First-principles data

With r2SCAN on HSE06 geometries, we obtain for Y on Hf's site next to Y on Hf's site in monoclinic HfO2 (space group P21/c) (charge -1, spin 1/2, about C1 symmetry, nucleus: O with 3 Hf at 2.05 to 2.16 Å, 2.63 Å from the atom with the most spin) (remark: a lower, rearranged state exists) a quadrupole coupling eQVzz/h of ¹⁷O of -1.96 MHz and a net spin on the atom (in its Voronoi cell) of 0.118 electrons. Calculations on Ag on Al's site in alpha-Al2O3 (space group R-3c) (charge -1, spin 1/2, about C1 symmetry, nucleus: O with 3 Al at 1.81 to 1.95 Å and 1 Ag at 2.02 Å, 2.02 Å from the atom with the most spin) with PBEsol on HSE06 geometries (remark: the sign means little, as η is near 1) yield a quadrupole coupling eQVzz/h of ¹⁷O of 2.58 MHz. With r2SCAN on HSE06 geometries, we obtain for the Si(Zr)-H(i) associate in monoclinic zirconium(IV) oxide (space group #14) (charge 0, spin 1/2, about C1 symmetry, nucleus: O with 1 Si at 1.64 Å and 2 Zr at 2.16 to 2.17 Å, 1.64 Å from the atom with the most spin) (remark: this charge is never the stable one) a quadrupole coupling eQVzz/h of ¹⁷O of 2.21 MHz and a net spin on the atom (in its Voronoi cell) of 0.032 electrons. With r2SCAN on HSE06 geometries, we obtain for Ga on Si's site next to Ge on Si's site in alpha-quartz SiO2 (space group P3221) (charge +1, spin 1, about C1 symmetry, nucleus: O with 2 Si at 1.59 to 1.64 Å, 4.88 Å from the atom with the most spin) a quadrupole coupling eQVzz/h of ¹⁷O of -4.68 MHz and a net spin on the atom (in its Voronoi cell) of 0.081 electrons.